Q: What does SCAN give for orthorhombic MnFeB₂ (space group Amm2) (remark: doubtful: it includes the strain energy of another functional's geometry)?
A: The formation energy per atom is -0.42 eV per atom.

Q: What does r²SCAN+D3(BJ)-ATM give for tetragonal Lu₂ZnIn (space group P4/mmm)?
A: The V/N is 22.3 Å³/atom.